Simulation summary

PBE predicts that tetragonal GeZnTe₂ in I4/mcm has a volume of 27 Å³/atom.
r²SCAN predicts that WGeSi in Cmcm has a volume of 14 Å³/atom.